r²SCAN+D3(BJ) run on trigonal BaSi2 (P-3m1), +1.5% biaxial strain in the (11-20) plane finished: density of states N(E) averaged over approximately EF ± 0.2 eV = 0.267 states/eV per atom, ⟨vF⟩ = 5.733 10⁵ m/s
MS-B86bl run on BaCu2Si2Y (P-3m1) finished: density of states N(E) averaged over approximately EF ± 0.2 eV = 0.439 states/eV per atom